Simulation summary

## Zr2O(AsO4)2 in C2/m
HSE06 hybrid DFT results
ε_inf: 3.26
index of refraction: 1.81
optical anisotropy Δn: 0.049
below-bandgap Fresnel reflectance: 0.082
electronic polarizability: 19.1 Å³ per formula unit

## defect chalcopyrite HgGa2S4
r2SCAN meta-GGA results
wavenumber of the most intense infrared band: 310 cm⁻¹
highest infrared intensity among the vibrational modes: 1101 km/mol
total integrated IR intensity: 2345 km/mol
maximum polar LO phonon wavenumber: 387 cm⁻¹